crystal  space group  case  functional  remark  result
Ga1 In1 O3  R3c, rhombohedral  -  LDA  doubtful: it includes the strain energy of another functional's geometry  ΔH_mix relative to Ga2O3 (R-3c) and In2O3 (R-3c) 19.41 meV atom⁻¹
ordered Hf0.5Zr0.5Se2  I-4m2, tetragonal  neutral V_{Se} defect (next to 1 Hf and 2 Zr), 30 atoms per supercell  PBEsol  -  average outward movement of the atoms coordinating the defect site 0.347 Å; maximum host-atom displacement 0.400 Å